First-principles data

a coherently strained W film on clean Ta-terminated θ-TaN(0001) (1-ML overlayer) was studied in r2SCAN+rVV10 (remark: the slab's magnetism may be an artefact), where its work function equals 4.98 eV, its min. distance, first deposited layer to substrate tantalum atoms equals 2.68 Å, its Bader charge per atom in the first layer equals -0.30 e, its top-layer spin magnetic moment per atom (Hirshfeld, absolute value) equals 0.00 μB and its first moment of the top layer's d-projected DOS relative to E_F equals 0.27 eV.
Within PBEsol on HSE06 geometries, the model's 4 O atoms bonded to two Al and one C in the amorphous Al2O3 in a stack of Al₂O₃ on (0001) 4H-SiC (remark: atoms' shifts narrowly missed their lab check; one small model of the interface) is found to have a mean initial-state O 1s binding energy shift relative to the average in the amorphous Al₂O₃ interior of 1.08 eV, a min ΔE_B(O 1s, initial state) relative to the amorphous Al₂O₃ interior mean of 0.57 eV and an O 1s ΔBE_max (initial state, vs. a-Al₂O₃ interior mean) of 1.44 eV.
the gas-phase dissociative electron attachment e⁻ + C5F12 → n-C3F7⁻ + C2F5 (parent molecule: perfluoropentane) was studied in r2SCAN-D4//ωB97X-D3(BJ) (remark: not checked against measurements), where its E_th (thermochemical, 0 K) equals 1.58 eV.
An F atom (bonded to C, and to Al of the surface) of intact adsorbed octafluorocyclobutane on bare, unpassivated (0001) surface of the α polymorph of Al₂O₃ (coverage = 0.73/nm2) was studied in r2SCAN+rVV10, where its bond length d(F-C) equals 1.38 Å, its adsorbate–surface F–Al bond length equals 2.06 Å and its height above the topmost non-hydrogen atom of the adsorbate-free surface equals 2.2 Å.
An In atom (bonded to 4 O; to 5 O without the defect; 3.69 Å from the defect) at interstitial H (charge +1; as a hydroxyl; nearest metals Zn at 2.4 Å, In at 2.6 Å, In at 2.7 Å, Ga at 2.9 Å and In at 3.4 Å) in amorphous InGaZnO4 of low density (5.53 g/cm³) was studied in r2SCAN (remark: such values missed their lab check, which had only other elements; a learned potential made the glass; includes a lasting rearrangement of the glass; the sign means little, as η is near 1), where its QCC C_Q for In-115 equals 242 MHz and its asymmetry parameter of the nuclear quadrupole interaction equals 0.95.
a-In-Ga-Zn-O (In:Ga:Zn = 1:1:4) containing an H_i defect (averaged across sites) was studied in HISS (remark: a learned potential made the glass; not checked against measurements; only 11 of 24 sites gave a value; in r2SCAN it would probably ionise first at some sites; a larger cell would probably lower r2SCAN's barrier at most sites), where its E_a,min of the single hop from H on metal to hydroxyl, q = -1 equals 1.35 eV.
Within ωB97M-V/SMD//B3LYP-D4, the aqueous HO₂⁻ etch step that breaks the W-O bond of the WO₃ model cluster WO₂(OH)-OWO₂OH but not the etchant's O-O bond (3 additional explicit water molecules, 1 M etchant, pathway in which the metal first binds the incoming group) (remark: this method missed its lab check; the change with temperature is unreliable; rough, as its top isn't a saddle; the metal has fewer neighbors than in many solids, so may react far more easily than its film; the metal may hold too few waters; ωB97M-V's barriers on metals are below measured ones; forms with a further bridge, which can be much lower, were left out) is found to have an overall free-energy barrier ΔG‡ (80 °C, largest climb from the reactants or any earlier minimum) of 27.5 kJ/mol and a decadic logarithm of the Eyring–Polanyi rate per bond in s⁻¹ at 80 °C with etchant at 1 mol dm⁻³ of 8.8.
Within r2SCAN, an interstitial O2 molecule in amorphous In-Ga-Zn oxide (In:Ga:Zn = 1:4:1) (charge -2, as a peroxide ion, with O bonded to Ga at 2.07 Å, In at 2.26 Å, and O bonded to Zn at 2.04 Å, Ga at 2.04 Å) (remark: a learned potential made the glass) is found to have an interatomic distance in the O–O bond of 1.490 Å, a highest harmonic vibrational frequency of the defect atoms (host fixed) of 849 cm-1 and a mean Bader atomic charge Q_B of the specified O atoms of -0.71 e.
Within r2SCAN+rVV10, N₂O adsorption on OH- and H-covered Si(100)-2×1, one OH and one H per dimer, all OH on the same side of the row (coverage 0.85 per nm², reacted: split into N2 (unbound) and O (on Si), 1 N-O bond opened) (remark: not checked against measurements; other products may be lower) is found to have an adsorption energy of the reacted state relative to the gas-phase molecule (negative if exothermic) of -4.93 eV.
Within rev-vdW-DF2//r2SCAN+rVV10, tBuNH2 adsorbed on Si0.5Ge0.5(100)-(2×1), with one H on each dimer atom (adsorbed without dissociation, 0.82/nm²) (remark: not checked against measurements; one random arrangement of the alloy) is found to have an energy of adsorption, negative when adsorption is favorable of -0.33 eV.
Within r2SCAN, polar orthorhombic Hf₀.₅Zr₀.₅O₂ (space group Pca2_1) with 6.25% of the cations replaced by Ta and 3.12% of the anions replaced by N (unstressed, one Hf₁₅Zr₁₅Ta₂O₆₂N₂ SQS, uniform polarization inversion, SA-type oxygen displacement across the cation planes, Pbcm structure on the path) (remark: the same calculation in r2SCAN+rVV10 missed its lab check; real films switch at far lower fields) is found to have an intrinsic coercive field from the maximum slope of the switching path, forward of 16.8 MV/cm and an E_c (intrinsic, max. path slope, backward) of 16.8 MV/cm.
SrPd5 (P6/mmm) was studied in r2SCAN + spin-orbit coupling (remark: not checked against measurements), where its total Fermi surface area, summed over both spins equals 29.0 Å⁻², its average carrier speed at the Fermi level equals 4.44 ×10⁵ m/s and its g(E_F), electronic density of states per atom at the Fermi level equals 0.878 states/(eV atom).
Within rev-vdW-DF2//r2SCAN+rVV10, a neutral P atom on Si's site in H-covered 3C-SiC(001)-2×1 (1.52 nm² supercell) (remark: r2SCAN+rVV10 missed its lab check; a carrier lies partly on the slab's underside) is found to have a ΔE(9→top), negative when favorable of -0.24 eV, an energy change on moving the atom from the ninth to the third layer, between dimer rows of 0.17 eV, a ΔE_seg (L9 → L3, sub-dimer-row site), <0 favourable of 0.14 eV and a segregation energy from the ninth atomic layer to the top atomic layer, with that site's H gone to the gas as ½ H2 (negative if favourable) of -1.22 eV.
A surface O atom (bonded to Hf, and to Hf of the adsorbate; level with the adsorbate-free surface's top heavy atom) beside the adsorbed product of the step O-H* + (O)2Hf(C5H5)(NMe2)* → (O)3Hf(C5H5)* + HNMe2 (earlier: HfCp(NMe2)3 binds at O-H and loses NMe2 as HNMe2, then the grafted group loses NMe2 as HNMe2 to another O-H) on hydroxylated monoclinic HfO₂(1̄11) surface (2.3 terminal OH/nm², 2.3 bridging OH/nm²) (coverage = 0.76/nm2) was studied in HSE06 ΔSCF on r2SCAN+rVV10 geometries (remark: its lab check passed, but had no case like this; the product may have lower forms), where its E_B(O 1s) (adsorbate-free surface E_vac = 0, calibrated to one experimental line) equals 534.75 eV and its O 1s CLS relative to the substrate component equals -0.44 eV.
Mo(CO)6 adsorbed on a full inhibitor layer of butyltrihydroxysilane (bound by Si(nBu)(OH)3 + H* → SiC4H11O2* + H2O; 2.8 per nm²), less one molecule per cell, on a-SiO₂ (4.1 OH/nm²) (1.45 nm² supercell, gas pressure 10 Pa) was studied in transition-state theory on optB88-vdW//r2SCAN+rVV10 (remark: not checked against measurements; one patch of a glass that a learned potential made; the slab has a lower form; with estimated vibrations), where its common logarithm of the fraction of sites occupied by the intact molecule at equilibrium at 250 °C, disregarding reactions equals -3.3.
Within PBEsol, Hᵢ diffusion in sinoite (disilicon dinitride oxide) (path: the lowest for long-range travel along one line, charge -1) (remark: a rival form or path lies close; not checked against measurements) is found to have a lowest principal value of the elastic dipole difference, saddle point minus orientation-averaged ground state (positive = expansive) of -6.7 eV, an intermediate principal value of the saddle-point elastic dipole tensor relative to the orientation-averaged ground state (positive = expansive) of -2.4 eV and a max. principal value of the migration dipole tensor, transition state minus orientational average of the ground state (> 0 for expansion) of -0.4 eV.
Within rev-vdW-DF2, GeH₄ on an otherwise clean Ir(111) surface (coverage 0.98 per nm², reacted: split into GeH (on Ir) and 3 × H (on Ir), 3 Ge-H bonds opened) is found to have a length of the shortest adsorbate-to-surface Ge-Ir bond of 2.40 Å.
Within CCSD(T)//ωB97X-D3(BJ), the gas-phase electron-impact dissociative ionization HCOOH + e⁻ → H⁺ + O₂CH + 2e⁻ (parent molecule: formic acid) is found to have an E_th (thermochemical, 0 K) of 18.43 eV.
Within ωB97X-D3(BJ), the gas-phase reaction RuCp2 + Si(NH2)4 → Ru(NHSi(NH2)3)Cp + CpH (second reactant: a molecular model of an amino group; surface modeled: silicon nitride) is found to have a length of the newly formed H–C bond in the second product of 1.11 Å and a Mayer bond order between the newly bonded H and C atoms in the second product of 0.92.
Within transition-state theory on PBE0-D3(BJ), the gas-phase reaction RuCp(dmpd) + H2 → RuCpH + Hdmpd (dmpd: 2,4-dimethylpentadienyl) (remark: not checked against measurements; the saddle lies below the separated products; oxidative addition wasn't searched) is found to have a log10 of the pseudo-first-order rate constant in s⁻¹ at 100 Pa of co-reactant and 200 °C of -18.2, a log10 of the pseudo-first-order rate constant in s⁻¹ at 100 Pa of co-reactant and 300 °C of -13.0 and a log10 of the pseudo-first-order rate constant in s⁻¹ at 100 Pa of co-reactant and 400 °C of -9.4.
Within r2SCAN + T-matrix and Boltzmann transport, a substitutional C impurity at the N site in wurtzite aluminium nitride (P6₃mc) (1 × 10²⁰ cm⁻³ neutral defects, each with 1 unpaired spin) (remark: this method missed its lab check; leaves out scattering by the defect's spin or reorientation) is found to have an average inverse relaxation time for phonon-defect scattering at 2 THz of 15 ns⁻¹, an average inverse relaxation time for phonon-defect scattering at 3 THz of 170 ns⁻¹, an average inverse relaxation time for phonon-defect scattering at 4 THz of 310 ns⁻¹, an average inverse relaxation time for phonon-defect scattering at 6 THz of 120 ns⁻¹, an average inverse relaxation time for phonon-defect scattering at 8 THz of 69 ns⁻¹ and an average inverse relaxation time for phonon-defect scattering at 12 THz of 59 ns⁻¹.
wurtzite GaN with 16.7% Mg and 16.7% Zr on the cation sublattice (σ = 0, monodomain, single SQS configuration, Ga₃₂Mg₈Zr₈N₄₈) was studied in LDA (remark: not checked against measurements), where its piezoelectric modulus e33 equals 1.97 C/m², its piezoelectric modulus e31 equals -0.54 C/m², its piezoelectric modulus e15 equals -0.32 C/m² and its e31,f equals -1.49 C/m².
Within B2GP-PLYP-D3(BJ)//ωB97X-D3(BJ), the gas-phase dissociative ionization e⁻ + PtMe2(cod) → PtMe(cod)⁺ + CH3 + 2 e⁻ (cod: 1,5-cyclooctadiene) (remark: not checked against measurements) is found to have an E_th (thermochemical, 0 K) of 8.92 eV.
the gas-phase dissociative electron attachment e⁻ + GaMe2(NHtBu) → GaMe(NHtBu)⁻ + CH3 was studied in ωB97M-V//ωB97X-D3(BJ) (remark: not checked against measurements), where its E_th (thermochemical, 0 K) equals 2.01 eV.